crystal & space group & theory & remark & result \\
\hline
Zn4SSeTe2 & P-42m & PET-MAD-S 1.6 (machine-learned potential) & - & elastic constant C44 36.20 GPa; isotropic Poisson ratio (VRH) 0.289; longitudinal sound speed in the polycrystalline material 4.161 km s⁻¹; isotropic aggregate VS 2.267 km s⁻¹; elastic-constant Debye temperature TD 258.6 K \\
Lu2AsO2 & I4/mmm, No. 139 & SevenNet-l3i5 (machine-learned potential) & - & elastic constant C44 7.81 GPa; isotropic Poisson ratio (VRH) 0.342; longitudinal sound speed in the polycrystalline material 3.438 km s⁻¹; isotropic aggregate VS 1.683 km s⁻¹; elastic-constant Debye temperature TD 219.0 K \\
Nb4GaC2P & P-6m2 & PBEsol & - & elastic constant C44 170.6 GPa; isotropic Poisson ratio (VRH) 0.251; longitudinal sound speed in the polycrystalline material 7.053 km s⁻¹; isotropic aggregate VS 4.067 km s⁻¹; elastic-constant Debye temperature TD 560.8 K \\
ordered InAs0.2Sb0.8 & I-4m2, No. 119 & PET-OMAD-S (machine-learned potential) & - & elastic constant C44 27.26 GPa; isotropic Poisson ratio (VRH) 0.300; estimated Vickers hardness (empirical correlation) 3.007 GPa; longitudinal sound speed in the polycrystalline material 3.508 km s⁻¹; isotropic aggregate VS 1.874 km s⁻¹; elastic-constant Debye temperature TD 193.8 K \\
Mg2CdN2 & I4/mmm & PET-OMat-S (machine-learned potential) & - & elastic constant C44 11.02 GPa; isotropic Poisson ratio (VRH) 0.332 \\
SiTe2 & I-42d, No. 122 & PBEsol & - & elastic constant C44 20.02 GPa; maximum phonon frequency at Γ (simulation cell) 374.4 cm-1; isotropic Poisson ratio (VRH) 0.259; longitudinal sound speed in the polycrystalline material 2.496 km s⁻¹; isotropic aggregate VS 1.423 km s⁻¹; elastic-constant Debye temperature TD 147.8 K \\
IrNiCuAl3 & P4mm & MACE-MPA-0 (machine-learned potential) & - & elastic constant C44 103.2 GPa; isotropic Poisson ratio (VRH) 0.323; longitudinal sound speed in the polycrystalline material 5.697 km s⁻¹; isotropic aggregate VS 2.914 km s⁻¹; elastic-constant Debye temperature TD 414.4 K \\
La2Ni2SiAs & P-6m2, No. 187 & SevenNet-l3i5 (machine-learned potential) & - & elastic constant C44 36.76 GPa; isotropic Poisson ratio (VRH) 0.367; longitudinal sound speed in the polycrystalline material 4.535 km s⁻¹; isotropic aggregate VS 2.077 km s⁻¹; elastic-constant Debye temperature TD 253.8 K \\
Ca4Mn4Sn3Ge & I4mm, No. 107 & MACE-MPA-0 (machine-learned potential) & not the ground state & elastic constant C44 23.19 GPa; isotropic Poisson ratio (VRH) 0.263; longitudinal sound speed in the polycrystalline material 3.928 km s⁻¹; isotropic aggregate VS 2.227 km s⁻¹; elastic-constant Debye temperature TD 254.1 K \\
Ga8PAs3Sb4 & R3m, No. 160 & PBEsol & - & elastic constant C44 31.88 GPa; isotropic Poisson ratio (VRH) 0.249; estimated Vickers hardness (empirical correlation) 5.432 GPa; longitudinal sound speed in the polycrystalline material 4.485 km s⁻¹; isotropic aggregate VS 2.593 km s⁻¹; elastic-constant Debye temperature TD 292.2 K \\
PbGe12Si3 & P3m1 & PET-OMAD-S (machine-learned potential) & - & elastic constant C44 29.88 GPa; isotropic Poisson ratio (VRH) 0.268; longitudinal sound speed in the polycrystalline material 4.590 km s⁻¹; isotropic aggregate VS 2.585 km s⁻¹; elastic-constant Debye temperature TD 300.5 K \\
Al2NP & P-4m2, No. 115 & PBEsol & - & elastic constant C44 83.80 GPa; ħω_p (directional average) 1.656 eV; intraband plasma energy for polarisation parallel to the basal plane 1.711 eV; ħω_p,c 1.539 eV; ⟨ρλ⟩ (orientational average) 81.94 10⁻¹⁶ Ω m²; bulk resistivity × MFP, basal plane 67.79 10⁻¹⁶ Ω m² \\